DFT results

With r2SCAN meta-GGA, we obtain for orthorhombic Pd5V in Cmmm an atomic volume of 15 Å³ per atom.